First-principles data

Formula	Space group	Case	Theory	Energy relative to the unstrained cell [meV/atom]	Mean in-plane stress, positive in tension [GPa]
B1 YN	-	ε_biax = +1.6% in the (110) plane, all other strains zero	r²SCAN	9.232	6.364
Ir₂Co₃PtAl₂	No. 47	under biaxial strain of +1% in the (001) plane	PET-OMat-S (machine-learned potential)	1.699	1.992